Calculated properties

formula  space group  case  functional  remark  result
BiCuNi2O6  Pc  -  r2SCAN+U+rVV10  -  net spin moment 0.20 μB/atom
MgSi2P2S2  Fdd2  -  diffusion Monte Carlo on cohesion (with LDA's fixed nodes)  -  cohesive energy E_coh from diffusion quantum Monte Carlo 4.10 eV per atom
Ca2SnSiTe6  P-1  -  r2SCAN  -  volumetric mass density 4.75 g/cm3; formation energy ΔE_cp relative to the most competing phases 46 meV/atom; E_coh 3.39 eV per atom; density of states at the Fermi level 0.12 per eV per atom
Sc2GaN3  P2/m  -  r2SCAN  -  E_form -1.48 eV per atom
InAlSn  P3  -  r2SCAN  -  mean atomic volume 26.8 Å³/atom
chromium heminitride  P-31m  double counting: fixed, bands: r2scan, kelvin: 600  r2SCAN+DMFT at 600 K with a fixed double counting  -  DMFT magnetic-ion character of the band-edge states (lesser of the two edge values, 0 if there is no gap or a broad band defines it) 0.00 %
Na3TbHfO5  P2/c  -  r2SCAN  -  E_form -2.91 eV per atom
PmScSiO5  P-1  -  PET-OMat, harmonic, on a structure that the potential relaxed and DFT didn't  -  minimum optical mode frequency at Γ from a machine-learning force field (MLFF, imaginary modes negative) 86 1/cm; ω_max(Γ) (MLIP, no LO-TO splitting) 906 1/cm; phonon ω_min over cell-doubling q (ML potential, < 0 if imaginary) 39 1/cm; imaginary soft-mode frequency from an ML potential (most negative value, 0 if none) 0 1/cm; highest phonon wavenumber calculated with a machine-learning force field 981 1/cm; mean phonon frequency ⟨ω⟩ (MLIP) 398 1/cm
Ni2Pd3Cu3  P4mm  -  r2SCAN  the magnetic order is undecided  net spin moment 0.00 μB/atom
InGa2  R-3m  -  PET-MAD, harmonic, on a structure that the potential relaxed and DFT didn't  -  minimum optical mode frequency at Γ from a machine-learning force field (MLFF, imaginary modes negative) 43 1/cm; ω_max(Γ) (MLIP, no LO-TO splitting) 184 1/cm; phonon ω_min over cell-doubling q (ML potential, < 0 if imaginary) 14 1/cm; imaginary soft-mode frequency from an ML potential (most negative value, 0 if none) 0 1/cm; highest phonon wavenumber calculated with a machine-learning force field 198 1/cm; mean phonon frequency ⟨ω⟩ (MLIP) 106 1/cm
FeZrF7  Cmme  -  r2SCAN+U+rVV10  -  calculated electronic band gap 3.98 eV
AgCo2InTe6  R-3m  -  r2SCAN+rVV10  -  E_form -0.10 eV per atom